PET-OMAD-S (machine-learned potential) gives LiNa<sub>5</sub>Cl<sub>3</sub>Br<sub>3</sub> (P1) a volume of 30 Å³/atom. DFT (r2SCAN) predicts that AlGaMgSe<sub>2</sub>Te<sub>2</sub> (P1) has a volume of 29 Å³/atom. BLYP predicts that SrBiAsO6 (P312) (-2.4% biaxial strain in the (0001) plane) has a volume of 15 Å³/atom. optPBE-vdW gives ZnPdZr<sub>4</sub> (Cmmm) a volume of 21 Å³/atom.